First-principles data

At the transition-state theory on optB88-vdW//r²SCAN+rVV10 level, the reaction [C5H7O2]* + Hf(MeCp)2Me2 → Me* + [C5H7O2]Hf(MeCp)2Me (Hf(MeCp)2Me2 = dimethylbis(methylcyclopentadienyl)hafnium) at a full inhibitor layer of acetylacetone (enol) (bound by Hacac + NH2* → C5H7O2* + NH3; 3.4 per nm²) on amorphous Si3N4, surface groups: 4.3 NH2/nm² + 4.3 NH/nm² (1.16 nm² cell, gas at 10 Pa) (remark: not checked against measurements; from a constrained structure, not a true saddle; its edge-sharing tetrahedra may be unusually reactive; one patch of a glass that a learned potential made; the final products' energy is unknown; the slab has a lower form; with estimated vibrations) shows a log10 of the site-normalised net rate (s⁻¹) at 150 °C, parallel reactions not considered of -44.3, a log10 of the site-normalised net rate (s⁻¹) at 250 °C, parallel reactions not considered of -36.5 and a log10 of the site-normalised net rate (s⁻¹) at 350 °C, parallel reactions not considered of -31.1.

At the transition-state theory on rev-vdW-DF2//r²SCAN+rVV10 level, the reaction AcOH → OAc* + H* (by O-H scission, opening one of the surface's Si-O bonds; AcOH = acetic acid) on methylated a-SiO2 representing SiOCH, with surface densities of 2.8 nm⁻² for Si-CH3 and 1.4 nm⁻² for OH (1.45 nm² cell, gas at 10 Pa) (remark: this method missed its lab check on sticking probabilities; a lower, reacted state exists; one patch of a glass that a learned potential made; the product can fall back, so it assumes a further step that takes 1 s; the slab may have a lower form; with estimated vibrations) shows a log10 of the site-normalised net rate (s⁻¹) at 150 °C, parallel reactions not considered of -17.2, a log10 of the site-normalised net rate (s⁻¹) at 250 °C, parallel reactions not considered of -16.6, a log10 of the site-normalised net rate (s⁻¹) at 350 °C, parallel reactions not considered of -16.3 and a log10 of the site-normalised net rate (s⁻¹) at 450 °C, parallel reactions not considered of -16.0.

At the transition-state theory on optB88-vdW//r²SCAN+rVV10 level, the reaction LaCp3 → C15H14La* + H* (by C-H scission; LaCp3 = tris(cyclopentadienyl)lanthanum) on bare W(110) (1.13 nm² cell, gas at 10 Pa) (remark: r2SCAN+rVV10 missed its lab check on sticking probabilities; crowded by its periodic images; the adsorbed molecule has a nearly broken bond) shows a log10 of the site-normalised net rate (s⁻¹) at 150 °C, parallel reactions not considered of 4.1, a log10 of the site-normalised net rate (s⁻¹) at 250 °C, parallel reactions not considered of 4.1, a log10 of the site-normalised net rate (s⁻¹) at 350 °C, parallel reactions not considered of 4.1 and a log10 of the site-normalised net rate (s⁻¹) at 450 °C, parallel reactions not considered of 4.0.

According to transition-state theory on HSE06-D3(BJ)//r²SCAN+rVV10, the reaction MoOCl3* + H2 → MoHCl3(OH)* (with further changes of bonds) on amorphous HfO2 slab (OH density 6.7 nm⁻²) after MoOCl4 → MoOCl3(ads) + Cl(ads) (1.19 nm² cell, gas at 10 Pa) (remark: not checked against measurements; one patch of a glass that a learned potential made; other bonds change too; the precursor's own reaction is doubtful; the product can fall back, so it assumes a further step that takes 1 s; the reference surface relaxed to a lower form; with estimated vibrations) has a log10 of the site-normalised net rate (s⁻¹) at 150 °C, parallel reactions not considered of -19.8, a log10 of the site-normalised net rate (s⁻¹) at 250 °C, parallel reactions not considered of -15.6, a log10 of the site-normalised net rate (s⁻¹) at 350 °C, parallel reactions not considered of -12.7 and a log10 of the site-normalised net rate (s⁻¹) at 450 °C, parallel reactions not considered of -11.1.

At the transition-state theory on r²SCAN+rVV10 level, the reaction Mo(CO)6 → Mo(CO)5* + CO at a full inhibitor layer of 2,2,6,6-tetramethyl-3,5-heptanedione (enol) (bound by Hthd + OH* → C11H19O2* + H2O; 1.8 per nm²) on a-Al2O3 slab with 7.2 surface OH per nm² (1.11 nm² cell, gas at 10 Pa) (remark: not checked against measurements; a structure isn't fully relaxed; from a constrained structure, not a true saddle; one patch of a glass that a learned potential made; the final products' energy is unknown; the slab has a lower form; with estimated vibrations) shows a log10 of the site-normalised net rate (s⁻¹) at 150 °C, parallel reactions not considered of -52.7, a log10 of the site-normalised net rate (s⁻¹) at 250 °C, parallel reactions not considered of -42.7 and a log10 of the site-normalised net rate (s⁻¹) at 350 °C, parallel reactions not considered of -35.9.

According to transition-state theory on optB88-vdW//r²SCAN+rVV10, the reaction [C5H5N]* + Ru(dmbd)(CO)3 → [C5H5N]Ru(dmbd)(CO)2* + CO (Ru(dmbd)(CO)3 = tricarbonyl(2,3-dimethylbutadiene)ruthenium) at a full inhibitor layer of pyridine (bound by pyridine → pyridine*; 2.5 per nm²) on clean (0001) surface of ruthenium (1.57 nm² cell, gas at 10 Pa) (remark: not checked against measurements; from a constrained structure, not a true saddle; with estimated vibrations) has a log10 of the site-normalised net rate (s⁻¹) at 150 °C, parallel reactions not considered of -13.2, a log10 of the site-normalised net rate (s⁻¹) at 250 °C, parallel reactions not considered of -11.2 and a log10 of the site-normalised net rate (s⁻¹) at 350 °C, parallel reactions not considered of -9.9.